Simulation summary

PdAgZnCd (space group F-43m)
functional: optB88-vdW
D(E) averaged from about 0.2 eV below to about 0.2 eV above EF: 0.324 states/eV per atom
⟨vF⟩: 11.67 10⁵ m/s

PbCd2SnS4 (space group Pmmm)
functional: HSE
D(E) averaged from about 0.2 eV below to about 0.2 eV above EF: 0.106 states/eV per atom

Cu2Sb-type MnAlGe (space group P4/nmm), under biaxial strain of -0.75% in the (001) plane
functional: HSE
D(E) averaged from about 0.2 eV below to about 0.2 eV above EF: 0.329 states/eV per atom
spin polarisation of the electronic states near the Fermi level: -26.36 %
maximum site-projected spin moment: 3.309 Bohr magnetons
observed: unstrained MnAlGe (Cu2Sb type, P4/nmm): ordered moment = 1.7 μB (for Mn, M(I) site)

LaPtAu2 (space group C2/c), +2.4% uniaxial strain along [100], other dimensions held
functional: vdW-DF3-opt1
D(E) averaged from about 0.2 eV below to about 0.2 eV above EF: 0.433 states/eV per atom